Task: estimate the r2SCAN+rVV10 result for 5-atom Nb cluster on the Cu(111) surface (lowest flat-lying form).
Answer: closest Nb···Nb contact within the cluster 2.33 Å, minimum distance to surface Cu atoms 2.55 Å, Bader charge transfer from the cluster to the support (positive when the cluster loses electrons) 1.68 e, Σm_Hirshfeld over the cluster atoms (spin only) 0.0 μB and adhesion energy of the cluster to the support, without cluster relaxation energy (positive = attractive) 11.66 eV

Task: estimate the r2SCAN+rVV10 result for a 3-atom Nb cluster on a single sheet of h-BN (lowest flat-lying form).
Answer: closest Nb···Nb contact within the cluster 2.38 Å, minimum distance to surface N atoms 2.27 Å, Bader charge transfer from the cluster to the support (positive when the cluster loses electrons) 1.00 e, Σm_Hirshfeld over the cluster atoms (spin only) 0.9 μB and adhesion energy of the cluster to the support, without cluster relaxation energy (positive = attractive) 3.24 eV

Q: What does r2SCAN+rVV10 give for Nb3 cluster adsorbed on monolayer WSe2 (lowest heaped or upright form)?
A: The closest Nb···Nb contact within the cluster is 2.24 Å, the minimum distance to surface Se atoms is 2.58 Å, the Bader charge transfer from the cluster to the support (positive when the cluster loses electrons) is 0.82 e, the Σm_Hirshfeld over the cluster atoms (spin only) is 0.7 μB and the adhesion energy of the cluster to the support, without cluster relaxation energy (positive = attractive) is 2.47 eV.